DFT results

We ran r2SCAN on dissolved Pt in RuAl (Pm-3m) (rich limits set by the pure elements or spontaneous vacancies, ignoring other compounds) (remark: this method missed its lab check) and found that its activation energy for Ru-vacancy-mediated diffusion at equilibrium under Ru-rich conditions, referenced to the most stable site is 3.97 eV and its Al-rich equilibrium activation enthalpy of diffusion via V_Ru, with its most stable site as the zero of energy is 2.54 eV.

When the reaction Hacac → C5H7O2* + H* (by C-H scission, with the H going to the surface's N; Hacac = acetylacetone (enol)) on pristine TiN(100) (1.16 nm² cell) is calculated with rev-vdW-DF2//r2SCAN+rVV10 (remark: not checked against measurements), the reaction energy with the products still adsorbed, referenced to the separated reactants is -0.89 eV.

We ran rev-vdW-DF2 on an ordered monolayer of the phosphonic acid C12H27O3P (R-PO(OH)2 → RPO3* + H2, R = dodecyl) on bare Ta(110) substrate (5.21 molecules per nm², 2 per cell) and found that its number of gauche defects in the tails is 0 per cell, its mean count of surface attachment bonds is 5.5 per molecule and its mean bonding distance between oxygen in the molecule and tantalum in the surface is 2.30 Å.

When the aqueous cleavage of the Si-O bond of SiF3-OSi(OH)3 (a cluster model of SiO2) by HF2⁻ (3 further explicit waters, etchant at 1 mol/L, an alternative to the lowest path found, associative path) is calculated with r2SCAN-D4/SMD//B3LYP-D4 (remark: this method missed its lab check), the Δ‡G at 25 °C (greatest increase from the reactants or any preceding local minimum) is 28.3 kJ mol⁻¹.

When the reaction Ti(N(CH3)2)2(Cp)* → Ti(N(CH3)2)2* + (Cp)* on Al-terminated γ-TiAl(110) is calculated with harmonic transition-state theory on r2SCAN+rVV10//rev-vdW-DF2 (remark: the same calculation in rev-vdW-DF2 missed its lab check on barriers; the energy of spin polarization is rev-vdW-DF2's; the saddle has no imaginary mode on a rigid slab; DFT didn't follow the whole path; the slab's lower magnetic state isn't used), the log10 kb (s⁻¹ per site, unit coverages) at 300 °C is 4.9.

When one CH4 molecule in amorphous SiBCN with 8 at.% H (Si28B24N54C8H10 model) (at one cell's lowest site, centred 3.06 Å from the nearest atom of the undisturbed glass, closest contact H to B 2.61 Å) is calculated with r2SCAN on r2SCAN+rVV10 geometries (remark: not checked against measurements; the glass is a bond-switching model; bonds of the glass change; for the intact gas, which may also react with the glass; counted from a lower form of the glass), the insertion energy (from the gas phase, negative when bound) is 0.00 eV.

We ran r2SCAN+rVV10 on Ti(OtBu)4 adsorbed on α-cristobalite SiO2(101) with 4.9 single silanols per nm² (coverage 0.61 per nm², intact) and found that its shortest H-bond distance r(H···O), surface-donated is 1.68 Å, its maximum change in Ti–O bond length upon adsorption is 0.036 Å and its maximum change in C–O bond length upon adsorption is 0.035 Å.

We ran r2SCAN+rVV10 on the reaction GeH3* + H* → GeH2* + H2(g) (elimination from an adsorbed fragment; the group's H leaves with the other site's H, and its Ge atom bonds to that site) at two neighbouring rebonded atoms at a step's foot (Si-GeH3 and Si-H) on otherwise H-covered Si(001)-2×1 with rebonded SB steps (4.73 nm² cell) and found that its Ge–Si distance for the bond formed in the reaction, in the product is 2.47 Å.

We ran rev-vdW-DF2//r2SCAN+rVV10 on an inhibitor layer of butylphosphonic acid (bound by BuPO3H2 + OH* → PC4H10O3* + H2O) on native copper oxide modeled as Cu2O(100) with 5.6 bridging OH nm⁻² (1.43 nm² cell) (remark: r2SCAN+rVV10 missed its lab check on layers' densities and losses) and found that its stepwise reaction energy per added molecule for a coverage increase from 4.2 to 4.9 molecules/nm² is 0.14 eV and its stepwise reaction energy per added molecule for a coverage increase from 4.9 to 5.6 molecules/nm² is -0.82 eV.

When an isolated slab with 8 metal-atom layers built from bulk ferroelectric Pca21 Hf0.5Zr0.5O2 in the (011) orientation (polar axis c, Hf and Zr in alternate planes, with 1 × (Cl⁻ added on the positive face and H⁺ added on the negative face) per 37 Å² cell) is calculated with r2SCAN+rVV10 (remark: not checked against measurements; sensitive to the arrangement of H), the vacuum-level shift on going from the negatively to the positively polarised face is 2.65 eV.

When the surface dissociation step CHNH* + * → HCN* + H* on Co/Si-terminated CoSi(100) is calculated with optB88-vdW//rev-vdW-DF2 (remark: not checked against measurements), the energy change of the surface reaction, each species adsorbed on its own is 0.56 eV.

When a pair of neutral Na and Fe atoms in vacuum (lowest electronic state found, spin-unrestricted) is calculated with scalar-relativistic r2SCAN, the net number of unpaired electrons at 1.6 Å is 3, the net number of unpaired electrons at 1.8 Å is 3 and the net number of unpaired electrons at 2 Å is 3.